Simulation summary

Within DFT (LDA), Hg6PBi in P-6m2, no. 187 is found to have an electronic DOS in a window of about ±0.2 eV centered on the Fermi energy of 0.490 states/eV per atom. KVO2 in P4/mmm, no. 123 was studied in DFT-PBE, where its electronic DOS in a window of about ±0.2 eV centered on the Fermi energy equals 0.584 states/eV per atom, its avg. Fermi velocity vF equals 1.960 10⁵ m/s, its spin polarization around the Fermi energy equals 100 % and its maximum site-projected spin moment equals 1.923 μB.